First-principles data

formula  symmetry  method  remark  ΔEf [eV/atom]
Au6MgZn5  #71  r²SCAN+SOC  doubtful: it includes the strain energy of another functional's geometry  -0.30